Calculated properties

| crystal | symmetry | system | functional | remark | result |
|---|---|---|---|---|---|
| Zr5SnGe2 | Fmmm | Sb substituting for Ge, 1 in 8 | LDA | doubtful: it includes the strain energy of another functional's geometry | substitution energy E_sub 0.39 eV |
| Al₅PdZr | P4/mmm, #123 | Zn incorporated on the Al sublattice (Zn_Al) (11-fold site), 1 of 20 replaced | vdW-DF-cx | doubtful: it includes the strain energy of another functional's geometry | substitution energy E_sub -0.03 eV |
| Co3Ge2 | R-3m | (10-11) surface, 4.2 Å film | r2SCAN | doubtful | specific surface energy 1.32 J m⁻² |
| MgCa₂S₃(100) | Immm, #71 | 11.6 Å thick film | PBEsol | - | conduction band minimum below the vacuum level 2.80 eV |